Simulation summary

Within LDA, Zn_Au in InAuPd2 in P4/mmm, #123 (1/8 substitution) is found to have a DOS near E_F (about ±0.4 eV) of 0.232 states/eV per atom. MoTaTi2Si4 in Pmm2, #25 was studied in MS2, where its DOS near E_F (about ±0.4 eV) equals 0.502 states/eV per atom. A neutral Ti vacancy (14-fold site) in Ti5GaSi2 in I4/mcm (32-atom cell) was studied in PBEsol, where its DOS near E_F (about ±0.4 eV) equals 1.044 states/eV per atom. La3Pt4 in R-3 was studied in PBEsol, where its DOS near E_F (about ±0.4 eV) equals 0.489 states/eV per atom. Hf7TiMo2Ir6 in C2 was studied in PBEsol, where its DOS near E_F (about ±0.4 eV) equals 0.462 states/eV per atom and its ΔH_mix relative to Ti4MoIr3 (I4/mmm) and Hf4MoIr3 (I4/mmm) equals 11.48 meV per atom. Mo5V6Ti in Cmmm, #65 was studied in HSE06, where its DOS near E_F (about ±0.4 eV) equals 0.860 states/eV per atom. BiAg5Te6 in C2/m, #12 was studied in r2SCAN+SOC, where its DOS near E_F (about ±0.4 eV) equals 0.509 states/eV per atom. Au_Rh (site 2 of 2) in RhNb in P2/m, #10 (1/12 substitution) was studied in HSE06, where its DOS near E_F (about ±0.4 eV) equals 0.686 states/eV per atom. Zn2PdAgBa in F222, #22 was studied in HISS, where its DOS near E_F (about ±0.4 eV) equals 0.373 states/eV per atom. Co substituting for Fe in a sheet of Fe2NiTe2 (1 in 8) was studied in r²SCAN, where its DOS near E_F (about ±0.4 eV) equals 0.598 states/eV per atom, its spin polarization near the Fermi level equals -18.80 %, its net spin magnetic moment per cell equals 26.97 μ_B and its maximum site-projected spin moment equals 3.168 μ_B. Within PBEsol, Al_Sn in SnAu3Sc4 in R-3m, #166 (1/4 substitution) is found to have a DOS near E_F (about ±0.4 eV) of 0.852 states/eV per atom. Within optB88-vdW, V_Sr^× in MgSr3P in Pm-3m, #221 (40-atom supercell) is found to have a DOS near E_F (about ±0.4 eV) of 0.803 states/eV per atom. Within PBEsol, Sn_As (6-fold site) in PtLa2As2 in P6_3/mmc, #194 (1/12 substitution) is found to have a DOS near E_F (about ±0.4 eV) of 0.354 states/eV per atom. Within MVS, a neutral vanadium-on-gold antisite in AuNiV2 in P4/mmm, #123 (32-atom supercell) is found to have a DOS near E_F (about ±0.4 eV) of 1.078 states/eV per atom. Within BEEF-vdW, Zn_i^× in Zn3Pd2Sc3 in P-62m, #189 (24-atom supercell) is found to have a DOS near E_F (about ±0.4 eV) of 0.644 states/eV per atom. Within SCAN+rVV10, Si_Ga in GaPtU in P-62m, #189 (16.7% Si doping) is found to have a DOS near E_F (about ±0.4 eV) of 1.676 states/eV per atom, a spin polarization near the Fermi level of 75.04 %, a net spin magnetic moment per cell of 13.3 μ_B and a maximum site-projected spin moment of 2.142 μ_B.